Simulation summary

- HgMnO3 in Pm-3m, no. 221: DFT (PBE) (remark: doubtful) mean density of states in a window of roughly ±0.4 eV centred on EF 0.337 states/eV per atom, near-EF spin polarization 59.11 %